Computed values

PBEsol run on Pb2ZrSnO6 (No. 25), keeping the Pb2TiSnO6 lattice finished: effective mass of electrons = 0.32 mₑ